DFT results

reaction MoHCp(CO)3* → MoH(cyclo[CCHCHCHCH])(CO)3* + H* on Mo(110)
functional: RPBE//rev-vdW-DF2
remark: a much lower path may exist; it probably has a faster way to split
Ea from the adsorbed reactant: 2.03 eV
TS energy vs. gas-phase reactant: -0.86 eV

CH₃OH* → CH₃* + OH* on Al/Ir-terminated IrAl(110)
functional: rev-vdW-DF2
remark: this method missed its lab check
Ea from the adsorbed reactant: 1.58 eV
TS energy vs. gas-phase reactant: 0.80 eV

SiCl₃F* dissociation into SiCl₂F* and Cl* on the Si-terminated C49-TiSi₂(021) surface (a < c < b)
functional: RPBE//rev-vdW-DF2
remark: the saddle is mainly another motion than the bond's breaking; the reactant is unbound in this method, so this means little
Ea from the adsorbed reactant: 0.87 eV

the reaction ring-C6* → chain-C6* on Al-terminated Al3Ta(110), chain-C6: a chain of bare carbon atoms, ring-C6: a ring of bare carbon atoms
functional: RPBE//rev-vdW-DF2
remark: the surface itself rearranges
Ea from the adsorbed reactant: 0.56 eV

reaction H2* → 2 H* on Ru(0001) precovered with 1.9 PhEt per nm², 1.59 nm² cell, PhEt: ethylbenzene
functional: rev-vdW-DF2
remark: this method missed its lab check on clean surfaces' barriers; an adsorbed state may be short-lived
Ea from the adsorbed reactant: 0.08 eV

the reaction TiNI2* → TiI2* + N* on N/Ti-terminated TiN(100)
functional: rev-vdW-DF2
remark: this method missed its lab check; a much lower path may exist
Ea from the adsorbed reactant: 3.45 eV

dissociation of SiHN(C(CH₃)(NCH₃))(CH₃)* into SiN(C(CH₃)(NCH₃))(CH₃)* and H* on Co/Si-terminated CoSi(100)
functional: r2SCAN+rVV10//rev-vdW-DF2
remark: the same calculation in rev-vdW-DF2 missed its lab check; the slab's lower magnetic state isn't used; the top lies below the separated reactants or products
Ea from the adsorbed reactant: 0.25 eV

the reaction CH3N(C)CHCN(CH2)CH3* → CH3N(C)CHCN(CH)CH3* + H* on Co(0001)
functional: RPBE//rev-vdW-DF2
Ea from the adsorbed reactant: 0.57 eV

CH₃CH₂CH₂CH₂(a) → CH₃CH₂CH₂CH(a) + H(a) on the Ir(211) facet
functional: RPBE//rev-vdW-DF2
Ea from the adsorbed reactant: 0.08 eV

cleavage of adsorbed CHCCCH into 2 surface-bound CHC fragments on the silicon-terminated (011) surface of IrSi (unit cell with b < a < c)
functional: rev-vdW-DF2
remark: this method missed its lab check; the barrier may be too low, as DFT didn't follow the whole path
Ea from the adsorbed reactant: 1.79 eV
TS energy vs. gas-phase reactant: -1.27 eV

elementary step *MoH → *Mo + *H on the Si-terminated tetragonal MoSi₂(112) surface
functional: r2SCAN+rVV10//rev-vdW-DF2
remark: the same calculation in rev-vdW-DF2 missed its lab check; the barrier may be too low, as DFT didn't follow the whole path
Ea from the adsorbed reactant: 0.81 eV

reaction AlH(acac)* → Al(acac)* + H* on Rh(111), acac: acetylacetonate
functional: optB88-vdW//rev-vdW-DF2
remark: the same calculation in rev-vdW-DF2 missed its lab check
Ea from the adsorbed reactant: 0.10 eV

surface reaction CH₃NCH* → CH₃NC* + H* on the Ni-terminated δ-Ni₂Si(100) surface (axes b < a < c)
functional: RPBE//rev-vdW-DF2
Ea from the adsorbed reactant: 1.12 eV

WBr* → W* + Br* on W(110)
functional: RPBE//rev-vdW-DF2
Ea from the adsorbed reactant: 0.54 eV

surface decomposition of SiHI* to SiI* + H* on the Si termination of Mo₃Si(110)
functional: RPBE//rev-vdW-DF2
remark: the top lies below the separated reactants or products
Ea from the adsorbed reactant: 0.03 eV

elementary step SiIOCH(CH₂N(CH₃)₂)(CH₃)* → SiI* + dmap* over Si-terminated NiSi₂(111), dmap: 1-dimethylamino-2-propoxide
functional: RPBE//rev-vdW-DF2
Ea from the adsorbed reactant: 0.25 eV

reaction Pt(MeCp)(CH3)3* → Pt(MeCp)(CH3)2* + CH3* on Si-terminated PtSi(011) (axes b < a < c) precovered with 3.8 N(CH3)2 per nm², A = 1.58 nm²
functional: RPBE//rev-vdW-DF2
remark: the reactant is unbound in this method, so this means little
Ea from the adsorbed reactant: 1.64 eV

splitting of surface-bound NO into adsorbed nitrogen and oxygen atoms on Si-terminated NbSi₂(101̄2)
functional: rev-vdW-DF2
remark: this method missed its lab check; the surface itself rearranges
Ea from the adsorbed reactant: 0.39 eV

SiBrI* → SiBr* + I* on Si-terminated TiSi(210) (b < c < a)
functional: optB88-vdW//rev-vdW-DF2
remark: the same calculation in rev-vdW-DF2 missed its lab check
Ea from the adsorbed reactant: 0.10 eV

the reaction N2H4* → NH2NH* + H* on Ni(111)
functional: r2SCAN+rVV10//rev-vdW-DF2
remark: the same calculation in rev-vdW-DF2 missed its lab check
Ea from the adsorbed reactant: 1.00 eV
TS energy vs. gas-phase reactant: -0.46 eV

the reaction Al(CH3)Cl2* → Al(CH3)Cl* + Cl* on Cu(111)
functional: r2SCAN+rVV10//rev-vdW-DF2
remark: the same calculation in rev-vdW-DF2 missed its lab check
Ea from the adsorbed reactant: 0.25 eV
TS energy vs. gas-phase reactant: -1.35 eV

the reaction Ta(NH2)Br3* → TaBr3* + NH2* on N-terminated ε-TaN(10-11)
functional: rev-vdW-DF2
remark: this method missed its lab check; an earlier saddle may be higher; further bonds break past the saddle
Ea from the adsorbed reactant: 0.67 eV

conversion of Al(N(CH₃)₂)F₂(ad) to Al(N(CH₃)₂)F(ad) + F(ad) on the mixed Al/Rh termination of RhAl(110)
functional: r2SCAN+rVV10//rev-vdW-DF2
remark: the same calculation in rev-vdW-DF2 missed its lab check
Ea from the adsorbed reactant: 0.85 eV
TS energy vs. gas-phase reactant: -1.85 eV

NHN* → N₂* + H* on Hf/N-terminated HfN(100)
functional: rev-vdW-DF2
remark: this method missed its lab check; the program warned about an electronic state
Ea from the adsorbed reactant: 0.89 eV

the reaction CH3CHC* → CH2CHC* + H* on Ni/Si-terminated NiSi(010) (axes b < a < c)
functional: rev-vdW-DF2
remark: this method missed its lab check
Ea from the adsorbed reactant: 0.89 eV

reaction W((CH3)3CN)2* → W(CH3C(CH2)(CH3)N)((CH3)3CN)* + H* on Si-terminated tetragonal WSi2(112)
functional: r2SCAN+rVV10//rev-vdW-DF2
remark: the same calculation in rev-vdW-DF2 missed its lab check
Ea from the adsorbed reactant: 1.53 eV

bond cleavage in CH₃NCH* yielding CH₃NC* and H* on the Mo/N-terminated (001) facet of β-phase Mo₂N
functional: rev-vdW-DF2
remark: this method missed its lab check
Ea from the adsorbed reactant: 0.50 eV

scission of OH* to H* + O* on MnP-structured RhSi(011) with Si termination (axes b < a < c)
functional: optB88-vdW//rev-vdW-DF2
remark: the same calculation in rev-vdW-DF2 missed its lab check
Ea from the adsorbed reactant: 1.54 eV

the reaction Cu(iPr-amd)* → Cu* + iPr-amd* on Al-terminated θ-CuAl2(001) precovered with 21.9 Cu per nm², 1.83 nm² cell, iPr-amd: N,N'-diisopropylacetamidinate
functional: optB88-vdW//rev-vdW-DF2
remark: the same calculation in rev-vdW-DF2 missed its lab check on clean surfaces' barriers; the surface itself rearranges; the layer rearranges into a lower form than its reference; the saddle has no imaginary mode on a rigid slab; counts from the reactant's rearranged layer; the layer is metastable
Ea from the adsorbed reactant: 0.17 eV

dissociation of adsorbed cyclo[C(CH₃)CH₂CH₂CH₂CH] into cyclo[C(CH₃)CH₂CH₂CHCH]* and H* on Al/Sc-terminated Al₃Sc(111)
functional: r2SCAN+rVV10//rev-vdW-DF2
remark: the same calculation in rev-vdW-DF2 missed its lab check
Ea from the adsorbed reactant: 0.69 eV
TS energy vs. gas-phase reactant: 0.02 eV

reaction Co(CH3C(CH2)CH3)Cl* → CoCl* + CH3C(CH2)CH3* on Al/Co-terminated CoAl(110)
functional: optB88-vdW//rev-vdW-DF2
remark: the same calculation in rev-vdW-DF2 missed its lab check; the saddle has no imaginary mode on a rigid slab; the program warned about an electronic state
Ea from the adsorbed reactant: 0.74 eV

the reaction CH2NH* → CH2* + NH* on Al/Ni-terminated NiAl(110)
functional: optB88-vdW//rev-vdW-DF2
remark: the same calculation in rev-vdW-DF2 missed its lab check
Ea from the adsorbed reactant: 1.02 eV
TS energy vs. gas-phase reactant: -0.19 eV